We ran r2SCAN+rVV10 on a-La–Si–Al–O–N (14.1 at.% La, 13.3 at.% Si, 11.7 at.% Al, 51.7 at.% O and 9.1 at.% N) (remark: a learned potential made the glass) and found that its ρ is 4.26 g/cm³.